* Ba2SiP2 (011) surface [P2_1/c, No. 14], terminated by Ba over BaP, from the bulk band edges: HSE06 CBM depth below vacuum 1.40 eV
* BaCaMgSbAs (100) surface [Cmc2_1, No. 36], terminated by BaCaMgSbAs over BaCaMgSbAs, from the bulk band edges: HSE06 CBM depth below vacuum 2.80 eV